Calculated properties

Within r2SCAN meta-GGA, a Zn atom (bonded to 4 O; 2.81 Å from the defect) at an O vacancy holding two H (charge 0; as two H on metals; the missing O was bonded to 3 In and 1 Zn; nearest metals In at 1.7 Å, Zn at 2.3 Å, In at 2.4 Å, In at 2.7 Å and In at 3.6 Å) in amorphous ternary oxide containing indium and zinc in a mole ratio of 1 to 3 (remark: such values missed their lab check; a learned potential made the glass) is found to have a ⁶⁷Zn C_Q of 32.3 MHz and a ηQ of 0.26.
Within r2SCAN meta-GGA, a Zn atom (bonded to 5 O; to 4 O without the defect; 3.72 Å from the defect) at an O vacancy (charge +2; the missing O was bonded to 4 Zn; nearest metals Zn at 1.6 Å, Zn at 1.9 Å, Zn at 2.2 Å, Zn at 2.5 Å and Zn at 3.1 Å) in amorphous Ga-Zn oxide (Ga:Zn = 1:5) (remark: such values missed their lab check; a learned potential made the glass; includes a lasting rearrangement of the glass) is found to have a ⁶⁷Zn C_Q of -9.5 MHz and a ηQ of 0.50.
Within HSE06 on r²SCAN geometries, a Zn atom (bonded to 4 O; 2.98 Å from the defect) at an O vacancy with one H 2.2 Å away (charge -1; as H on metal; the missing O was bonded to 1 Ga and 2 Zn; the metals nearest to the vacant site are In at 1.6 Å, In at 1.8 Å, Ga at 2.5 Å, Zn at 2.6 Å and Zn at 3.2 Å) in In-Ga-Zn oxide (amorphous, 2:1:3 metal atomic ratio) (remark: such values missed their lab check; a learned potential made the glass; the structure isn't a minimum in HSE06; metals trap two of the electrons, and in HSE06 such forms are almost never as stable as charge +1; includes a lasting rearrangement of the glass) is found to have a ⁶⁷Zn C_Q of 24.0 MHz.
Within HSE06 on r²SCAN geometries, a Zn atom (bonded to 4 O; 3.07 Å from the defect) at interstitial H (charge -1; as a hydroxyl; nearest metals Zn at 2.7 Å, In at 2.7 Å, Zn at 2.8 Å, Zn at 3.1 Å and Zn at 3.1 Å) in amorphous ternary oxide containing indium and zinc in a mole ratio of 1 to 2 (remark: such values missed their lab check; a learned potential made the glass; it may ionize in a larger cell; metals trap two of the electrons, and in HSE06 such forms are almost never as stable as charge +1; includes a lasting rearrangement of the glass) is found to have a ⁶⁷Zn C_Q of -28.9 MHz.
Within LAK on r²SCAN geometries, a Zn atom (bonded to 4 O at 1.88 to 2.14 Å) in amorphous ternary oxide containing indium and zinc in a mole ratio of 1 to 1 (defect-free, quenched sample 5) (remark: such values missed their lab check; a learned potential made the glass) is found to have a ⁶⁷Zn C_Q of 26.7 MHz.
A Zn atom (bonded to 4 O; 3.91 Å from the defect) at an O vacancy holding two H (charge +2; as one H on metal and a hydroxyl; the missing O was bonded to 1 Ga and 3 Zn; nearest metals Zn at 1.7 Å, Zn at 2.0 Å, Zn at 2.9 Å, Ga at 3.0 Å and Zn at 3.1 Å) in amorphous ternary oxide containing gallium and zinc in a mole ratio of 1 to 2 was studied in LAK on r²SCAN geometries (remark: such values missed their lab check; a learned potential made the glass; includes a lasting rearrangement of the glass), where its ⁶⁷Zn C_Q equals 17.4 MHz.
Within LAK on r²SCAN geometries, a Zn atom (bonded to 4 O at 1.89 to 2.02 Å) in amorphous ternary oxide containing gallium and zinc in a mole ratio of 2 to 1 (defect-free, quenched sample 3) (remark: such values missed their lab check; a learned potential made the glass) is found to have a ⁶⁷Zn C_Q of 18.2 MHz.
Within r²SCAN with semicore states, a Zn atom (bonded to 4 O at 1.97 to 2.05 Å) in amorphous ternary oxide containing gallium and zinc in a mole ratio of 1 to 1 (defect-free, quenched sample 6) (remark: such values missed their lab check; a learned potential made the glass) is found to have a ⁶⁷Zn C_Q of -14.8 MHz.